wurtzite Al0.75Sc0.25N with Mg on 2.08% of the cation sites and Hf on 2.08% of the cation sites, stress-free, one quasi-random Al34Sc12HfMgN48 cell, uniform polarization reversal through the layered hexagonal structure / LDA (remark: the same calculation in r2SCAN+rVV10 missed its lab check; real films switch at far lower fields) / E_c,int from the path's maximum slope, forward direction 11.8 MV/cm / homogeneous-switching coercive field from the path's steepest slope, backward 10.9 MV/cm